According to DFT-LDA, C substituting for N (site 3 of 4) in rhombohedral Zr3Ti5N8 (zirconium titanium nitride) [R-3m] (C doping level: 12.5%) has a N(E) within ~0.4 eV of EF of 0.367 states/eV per atom. At the GGA-PBEsol level, the (110) surface of orthorhombic Cu2HgSiSe2Te2 [Fmm2] (t_film = 8.9 Å) shows a N(E) within ~0.2 eV of EF of 0.597 states/eV per atom.